First-principles data

BEEF-vdW gives FeTl3 (P42/mnm) a net magnetic moment of 0.62 μB/atom.
r²SCAN predicts that Bi3SbSi2O10 (P1) has a volume of 14.0 Å³/atom.
PET-MAD-S 1.6 (machine-learned potential) gives MgCdZn$_3$Se$_5$ (R3m) a volume of 24.6 Å³/atom.
LDA gives MnIrCoGe (F-43m) (at a pressure of 12 GPa) a net magnetic moment of 1.26 μB/atom.
GGA-PBEsol predicts that SrMgCu$_2$Cd$_2$ (P-3m1) has a formation energy of -0.11 eV/atom.
r2SCAN+D3(BJ) gives Mg$_2$Zn$_3$Se$_5$ (R3m) a calculated smallest direct gap of 2.155 eV.
PET-MAD-S 1.6 (machine-learned potential) predicts that LaCuAs$_2$ (R-3m) has an elastic constant C11 of 40.35 GPa, an elastic constant C12 of 153.2 GPa, an elastic constant C13 of 53.48 GPa, an elastic constant C33 of 141.1 GPa and an elastic constant C44 of -135.9 GPa.
GGA-PBEsol gives Sr$_2$SbSnP (P2$_1$/m) a volume of 32.4 Å³/atom.
CHGNet 0.3.0+D3(BJ) (machine-learned potential) predicts that Nb$_2$O$_2$IBr$_3$ (P1) (+1% uniaxial deformation along [010]) has an energy relative to the unstrained cell of 0.506 meV/atom and a uniaxial stress, positive in tension of 0.369 GPa.
HSE12 gives TiRuCu$_4$ (F-43m) a density of states within about 0.2 eV of the Fermi level of 0.567 states/eV per atom.
r2SCAN+SOC predicts that LaAuInGa2 (Imm2) has a density of states within about 0.2 eV of the Fermi level of 0.264 states/eV per atom.
vdW-DF-cx gives AlNiCu (P4mm) (remark: doubtful: it includes the strain energy of another functional's geometry) a formation energy of -0.24 eV/atom.
HSE06 predicts that NaLi$_3$S$_2$ (P-4m2) has a calculated band gap of 4.48 eV.
vdW-DF3-opt2 gives RhPt$_4$Al$_5$ (P4/mmm) (at the lattice parameters of RhNi$_4$Al$_5$) a density of states within about 0.2 eV of the Fermi level of 0.370 states/eV per atom.
PET-MAD-S 1.6 (machine-learned potential) predicts that Ti$_2$Sn (P6$_3$/mmc) (remark: without LO-TO splitting) has a highest zone-center phonon frequency of 284 cm-1.
r2SCAN+D4 predicts that BaSrGa$_4$O$_8$ (P-31m) (remark: doubtful) has a hole mass (harmonic mean over directions) of 3.130 m_e.
HSE06 predicts that Cu2HfP2 (P-3m1) has a calculated band gap of 0.00 eV.
r²SCAN predicts that Sc2InAlN4 (Pm) has a static dielectric constant of 12.2.
GGA-PBEsol gives Na$_3$BiSb$_2$Te$_6$ (C2/m) (remark: doubtful: it relaxed to a cell whose proportions differ from the given one's by over 8%) a mean electronic relative permittivity of 15.41 and a long-wavelength refractive index (mean over directions) of 3.926.
WC gives Mg$_3$SnS$_4$ (P4/mmm) (+5.4% [100]/[001] shear strain) a calculated band gap of 0.00 eV.
GGA-PBEsol gives Ba2Mn2Ni2Sb3As (C2) a formation energy of -0.47 eV/atom.
HSE12 gives Hg$_7$Sn (Fm-3m) a volume of 25.2 Å³/atom.
HSE06 predicts that SnO$_2$ (I-42d) has a density of 3.584 g/cm³, a mean distance to the nearest neighbour of 1.934 Å, a lattice constant a of 5.803 Å, a lattice constant c of 8.293 Å and a mean distance from the Sn site to its 4 nearest neighbours of 1.934 Å. When SnO2 (tetragonal, P42/mnm) is measured, the density is 7 g/cm³.
Stillinger-Weber (force field) gives HgCd$_2$Se$_3$ (Cc) a highest zone-centre vibration of the computed cell of 250.4 cm⁻¹.